* GePb₄S₅ (space group #79), -2.4% equibiaxial strain in (001): r2SCAN lattice constant a 9.069 Å, lattice constant c 6.008 Å, density 7.135 g/cm³, mean distance to the nearest neighbour 2.726 Å, shortest distance from Pb to its first shell of neighbours 2.870 Å, longest distance from Pb to its first shell of neighbours 3.109 Å